DFT results

Formula; Space group; Case; Method; Result
Hf2ZrNbS8; P-3m1; Se substituting for S (site 1 of 4), 1 in 24; r2SCAN+D3(BJ); "unit-cell parameter a 3.585 Å; cell length c 23.52 Å; avg. dopant–NN distance (3 neighbors) 2.653 Å; volumetric strain based on volume per atom 0.553 %"
w-BN; -; point defect Sb(B), on 1 of 24 sublattice sites; r²SCAN; "unit-cell parameter a 2.604 Å; cell length c 4.305 Å; avg. dopant–NN distance (4 neighbors) 2.039 Å; volumetric strain based on volume per atom 6.862 %"